According to DFT-PBEsol, tetragonal Cu₂CdGeSe₄ (-0.8% [100] uniaxial strain) has a strain-induced change in total energy of 0.176 meV per atom and a stress along the uniaxial loading direction (positive for tension) of -0.310 GPa.
At the DFT-PBEsol level, Ge5Si (I-4m2) (+1.6% biaxial strain in the (001) plane) shows a strain-induced change in total energy of 4.595 meV per atom and a mean in-plane stress (negative in compression) of 2.019 GPa.
According to DFT (LDA), Mg2AgGaSe4 (I-42m) (+1.12% shear strain between [100] and [001]) has a strain-induced change in total energy of 0.374 meV per atom and a shear component of the stress tensor of 0.244 GPa.
According to DFT-r2SCAN, SrHfV₂O₈ (No. 12) (-1.5% [001] uniaxial strain) has a strain-induced change in total energy of 0.962 meV per atom and a stress along the uniaxial loading direction (positive for tension) of -1.322 GPa.
At the DFT-r2SCAN level, AlB₆N₄P₃ (No. 160) (+3% (0001) biaxial strain, out-of-plane dimension fixed) shows a strain-induced change in total energy of 25.80 meV per atom and a mean in-plane stress (negative in compression) of 14.24 GPa.
According to PET-OMAD-S+D3(BJ) (machine-learned potential), Ga₂Se₂S (No. 8) (under biaxial strain of -1.5% in the (100) plane) has a strain-induced change in total energy of 4.313 meV per atom and a mean in-plane stress (negative in compression) of -2.254 GPa.
At the PET-OMat-S (machine-learned potential) level, chalcopyrite CuGaS2 (I-42d) (-2% uniaxial strain along [110]) shows a strain-induced change in total energy of 2.173 meV per atom and a stress along the uniaxial loading direction (positive for tension) of -1.882 GPa.
At the Stillinger-Weber (force field) level, cubic CdTe (sheared by +4.5% between the [001] and [110] axes) shows a strain-induced change in total energy of 3.854 meV per atom and a shear component of the stress tensor of 0.796 GPa.